DFT results

amorphous 1:1:2 indium-gallium-zinc oxide, O vacancy with one H 2.1 Å away (charge 0; as H on metal; the missing O was bonded to 1 In, 1 Ga and 2 Zn; the metals nearest to the vacant site are Zn at 1.6 Å, Zn at 1.9 Å, In at 2.2 Å, Ga at 3.0 Å and Ga at 3.5 Å); r²SCAN (remark: not checked against measurements; a learned potential made the glass; it may ionize in a larger cell; this form is never the stable one in HSE06); rms width of the whole ESR spectrum from In, Ga and H hyperfine coupling: 27.0 mT; residual In, Ga and H hyperfine-induced ESR width without the dominant nucleus (SD of the full spectrum about its centre): 16.7 mT; spin participation ratio (as a fraction of a cell of about 160 atoms): 0.072
amorphous In-Ga-Zn oxide (In:Ga:Zn = 1:1:4), O vacancy with one H 3.6 Å away (charge 0; as H on metal; the missing O was bonded to 2 In and 2 Zn; the metals nearest to the vacant site are In at 1.9 Å, In at 2.2 Å, Zn at 2.3 Å, Zn at 2.5 Å and In at 3.5 Å); r²SCAN (remark: not checked against measurements; a learned potential made the glass; it may ionize in a larger cell; this form is never the stable one in HSE06); rms width of the whole ESR spectrum from In, Ga and H hyperfine coupling: 261.9 mT; residual In, Ga and H hyperfine-induced ESR width without the dominant nucleus (SD of the full spectrum about its centre): 101.5 mT; spin participation ratio (as a fraction of a cell of about 160 atoms): 0.059
amorphous 10:1:1 indium-gallium-zinc oxide, O vacancy (charge +1; the missing O was bonded to 3 In; nearest metals In at 2.2 Å, In at 2.3 Å, In at 2.8 Å, Zn at 3.6 Å and In at 3.7 Å); HSE06 on r²SCAN geometries (remark: not checked against measurements; a learned potential made the glass; it may ionize in a larger cell; this form is never the stable one in HSE06); rms width of the whole ESR spectrum from In, Ga and H hyperfine coupling: 336.7 mT; residual In, Ga and H hyperfine-induced ESR width without the dominant nucleus (SD of the full spectrum about its centre): 105.1 mT; spin participation ratio (as a fraction of a cell of about 180 atoms): 0.049
InGaZnO₄ in the amorphous phase, O vacancy holding one H (charge 0; as H on metal; the missing O was bonded to 3 In and 1 Zn; nearest metals Zn at 1.8 Å, In at 2.2 Å, In at 2.4 Å, In at 2.6 Å and Zn at 3.0 Å); HSE06 on r²SCAN geometries (remark: not checked against measurements; a learned potential made the glass; it may ionize in a larger cell; this form is never the stable one in HSE06); rms width of the whole ESR spectrum from In, Ga and H hyperfine coupling: 109.4 mT; residual In, Ga and H hyperfine-induced ESR width without the dominant nucleus (SD of the full spectrum about its centre): 22.0 mT; spin participation ratio (as a fraction of a cell of about 170 atoms): 0.029
indium zinc oxide (amorphous, 5 In per 1 Zn), O vacancy with one H 2.6 Å away (charge 0; as H on metal; the missing O was bonded to 3 In; the metals nearest to the vacant site are In at 2.0 Å, In at 2.1 Å, In at 2.3 Å, Zn at 3.3 Å and Zn at 3.3 Å); LAK on r²SCAN geometries (remark: not checked against measurements; a learned potential made the glass; it may ionize in a larger cell; this form is never the stable one in HSE06); rms width of the whole ESR spectrum from In, Ga and H hyperfine coupling: 367.1 mT; residual In, Ga and H hyperfine-induced ESR width without the dominant nucleus (SD of the full spectrum about its centre): 36.8 mT; spin participation ratio (as a fraction of a cell of about 170 atoms): 0.044
gallium zinc oxide (amorphous, 2 Ga per 1 Zn), O vacancy holding one H (charge 0; as H on metal; the missing O was bonded to 2 Ga and 2 Zn; nearest metals Ga at 1.8 Å, Ga at 2.0 Å, Zn at 2.1 Å, Zn at 2.7 Å and Zn at 2.8 Å); LAK on r²SCAN geometries (remark: not checked against measurements; a learned potential made the glass; this form is never the stable one in HSE06); rms width of the whole ESR spectrum from In, Ga and H hyperfine coupling: 123.5 mT; residual In, Ga and H hyperfine-induced ESR width without the dominant nucleus (SD of the full spectrum about its centre): 10.3 mT; spin participation ratio (as a fraction of a cell of about 170 atoms): 0.028
amorphous 2:3:1 indium-gallium-zinc oxide, O vacancy holding one H (charge 0; as H on metal; the missing O was bonded to 2 In and 2 Ga; nearest metals Ga at 2.0 Å, Ga at 2.0 Å, In at 2.5 Å, In at 2.5 Å and In at 3.5 Å); LAK on r²SCAN geometries (remark: not checked against measurements; a learned potential made the glass; this form is never the stable one in HSE06); rms width of the whole ESR spectrum from In, Ga and H hyperfine coupling: 136.3 mT; residual In, Ga and H hyperfine-induced ESR width without the dominant nucleus (SD of the full spectrum about its centre): 18.2 mT; spin participation ratio (as a fraction of a cell of about 170 atoms): 0.029
amorphous 4:1:1 indium-gallium-zinc oxide, O vacancy with one H 3.5 Å away (charge 0; as H on metal; the missing O was bonded to 2 In, 1 Ga and 1 Zn; the metals nearest to the vacant site are Zn at 1.9 Å, In at 1.9 Å, Zn at 2.7 Å, In at 2.7 Å and In at 3.5 Å); LAK on r²SCAN geometries (remark: not checked against measurements; a learned potential made the glass; it may ionize in a larger cell; this form is never the stable one in HSE06); rms width of the whole ESR spectrum from In, Ga and H hyperfine coupling: 153.9 mT; residual In, Ga and H hyperfine-induced ESR width without the dominant nucleus (SD of the full spectrum about its centre): 11.9 mT; spin participation ratio (as a fraction of a cell of about 170 atoms): 0.056